Compound & Space group & Case & Method & Result \\
\hline
Na4PdAuH4 & P4/mmm & wavelength: 633, thickness: 10 & r2SCAN, for the best-conducting or the mean polarisation & lowest plasmon excitation energy (polarization-averaged or polarized along the best-conducting direction) 2.98 eV; threshold energy for interband transitions to give ε″ = 1 (most conductive or averaged polarisation) 0.59 eV \\
LaAuAl & Imm2 & wavelength: 633, thickness: 10 & r2SCAN, for the best-conducting or the mean polarisation & lowest plasmon excitation energy (polarization-averaged or polarized along the best-conducting direction) 12.31 eV \\